AMSET in r2SCAN predicts that HfCa₂GeO₆ (P2₁/c) (temperature: 300, carriers: electrons, doping: 19) has a mobility of electrons at 300 K by AMSET of 54 cm²/(V s), a Seebeck coefficient with 10¹⁹ electrons per cm³ at 300 K by AMSET of -248 μV/K and a peak power factor with electrons at 300 K by AMSET of 15.7 μW/(cm K²).